Computed values

| crystal | symmetry | system | theory | remark | result |
|---|---|---|---|---|---|
| NiPtAl2 | I-4m2 | on the lattice of NiCuAl2 | rVV10 | - | density of states within about 0.2 eV of the Fermi level 0.257 states/eV per atom; mean Fermi velocity 7.433 10⁵ m/s; largest spin moment on one atom 0.000 μB |
| TiTeH₂ | R3̄m, rhombohedral | - | LDA | - | density of states within about 0.2 eV of the Fermi level 0.197 states/eV per atom |
| Lu4SnC2Bi | P-6m2 | - | HSE | - | density of states within about 0.2 eV of the Fermi level 0.265 states/eV per atom; shear modulus (Hill average) 55.47 GPa; Young's modulus (Hill average) 138.1 GPa; elastic constant C11 168.2 GPa; elastic constant C12 53.67 GPa; elastic constant C13 48.89 GPa |
| TiCu₂Ir intermetallic | Fm3̄m, cubic | - | GGA-PBEsol | - | density of states within about 0.2 eV of the Fermi level 1.415 states/eV per atom; mean Fermi velocity 2.177 10⁵ m/s; Drude plasma energy (mean over directions) 4.670 eV; resistivity times mean free path, ρλ (mean over directions) 6.690 10⁻¹⁶ Ω m² |
| niobium molybdenum silicide NbMoSi₄ | C2/m, monoclinic | at a pressure of 4.5 GPa | GGA-PBEsol | - | density of states within about 0.2 eV of the Fermi level 0.274 states/eV per atom |
| Nb₃Pd intermetallic | Pm3̄n, cubic | at the lattice parameters of V₃Pd | rev-vdW-DF2 | - | density of states within about 0.2 eV of the Fermi level 0.934 states/eV per atom |
| TiPd₃ intermetallic | I4/mmm, tetragonal | - | AM05 | - | density of states within about 0.2 eV of the Fermi level 0.555 states/eV per atom; mean Fermi velocity 3.404 10⁵ m/s |
| zirconium bismuth antimonide Zr₂BiSb | R3m, rhombohedral | under uniaxial strain of -0.75% in the [0001] direction | LDA | - | density of states within about 0.2 eV of the Fermi level 0.322 states/eV per atom; mean Fermi velocity 2.986 10⁵ m/s |
| V₃Nb intermetallic | P4/mmm, tetragonal | - | HSE | - | density of states within about 0.2 eV of the Fermi level 1.364 states/eV per atom; mean Fermi velocity 4.448 10⁵ m/s |
| α-Ti | P6₃/mmc, hexagonal | under uniaxial strain of -1% in the [112̄0] direction | TM | - | density of states within about 0.2 eV of the Fermi level 1.036 states/eV per atom; mean Fermi velocity 2.855 10⁵ m/s; energy relative to the unstrained cell 1.204 meV/atom; uniaxial stress, positive in tension -1.529 GPa |
| Cu₃Sn intermetallic | I4/mmm, tetragonal | - | HSE | - | density of states within about 0.2 eV of the Fermi level 0.182 states/eV per atom; mean Fermi velocity 11.47 10⁵ m/s |
| Ge₃P₄ | P4̄3m, cubic | at the lattice parameters of Si₃P₄ | LDA | - | density of states within about 0.2 eV of the Fermi level 0.135 states/eV per atom |
| copper tin antimonide Cu₂SnSb | R3̄m, rhombohedral | - | r²SCAN | - | density of states within about 0.2 eV of the Fermi level 0.438 states/eV per atom; mean Fermi velocity 10.59 10⁵ m/s; elastic constant C11 109.9 GPa; elastic constant C12 54.45 GPa; elastic constant C13 76.12 GPa; elastic constant C33 78.05 GPa |
| Ca3Si5 | P-62m | - | GGA-PBEsol | - | density of states within about 0.2 eV of the Fermi level 0.411 states/eV per atom; shear modulus (Hill average) 40.85 GPa; Young's modulus (Hill average) 96.34 GPa; elastic constant C11 100.4 GPa; elastic constant C12 8.72 GPa; elastic constant C13 33.76 GPa |
| CrPb4 | Im-3m | - | PBEsol+SOC | not the ground state | density of states within about 0.2 eV of the Fermi level 0.666 states/eV per atom; largest spin moment on one atom 3.219 μB; largest orbital moment on one atom, in size 0.015 μB |
| D022 TaNi₃ | - | - | r²SCAN | - | density of states within about 0.2 eV of the Fermi level 0.364 states/eV per atom; mean Fermi velocity 4.528 10⁵ m/s |